Computed values

monoclinic CaMgCu2As2 (P21/m); r²SCAN; crystallographic density Dx 5.30 g/cm³; E_hull (compound itself excluded from the hull) 42 meV/atom; cohesive energy of the solid 3.57 eV atom⁻¹
orthorhombic RuNb2O6 (P212121); r²SCAN; volume 11 Å^3/atom